Computed values

r²SCAN run on KCaRhH6 (#216) finished: density of states effective mass for electrons = 1.2 m_e, effective conduction band density of states (300 K) = 3.4e+19 per cm³, CB1–CB2 separation = 2.17 eV, effective mass of holes = 48 m_e, splitting of the top two valence bands = 0.00 eV